ordered Cd0.5Hg0.5S0.5Te0.5 (R3m), under biaxial strain of -1.5% in the (0001) plane
functional: HSE06
theoretical band gap: 0.00 eV

PtCu5Al2 (R-3m)
functional: PET-OMat-S (machine-learned potential)
volume: 12.9 Å³ per atom